Simulation summary

WC run on In2NiO4 (I4/mmm) finished: net magnetic moment μ = 0.1 μB per atom
PBE+U run on Na2AgFeO3 (P21/c) finished: net magnetic moment μ = 0.0 μB per atom
vdW-DF run on NiO (R-3m), +3.6% shear strain between [1-100] and [0001] finished: net magnetic moment μ = 0.0 μB per atom
DFT-r2SCAN run on Ba5Co2BiO10 (Cm) finished: net magnetic moment μ = 0.4 μB per atom
DFT-r2SCAN run on NaPtVF6 (P42nm) finished: net magnetic moment μ = 0.2 μB per atom
optB88-vdW run on HgCo3C (Pm-3m) finished: net magnetic moment μ = 0.2 μB per atom
DFT-PBEsol run on MnLaPS (P4/nmm) finished: net magnetic moment μ = 0.4 μB per atom
DFT (LDA) run on NiPd (P-6m2), +2.25% biaxial strain parallel to (10-10) finished: net magnetic moment μ = 0.5 μB per atom
DFT-PBE run on GaTl2Ni3 (P63/mmc) finished: net magnetic moment μ = 0.0 μB per atom
vdW-DF-cx run on CdCl2-type cobaltous chloride (R-3m), [11-20] axis strained by +1.6%, remaining dimensions unchanged finished: net magnetic moment μ = 1.0 μB per atom
PBEsol+U run on CrLiS2 (P-3m1) (remark: not the ground state) finished: net magnetic moment μ = 0.8 μB per atom
DFT-PBEsol run on NiAs2O6 (P-31m) finished: net magnetic moment μ = 0.2 μB per atom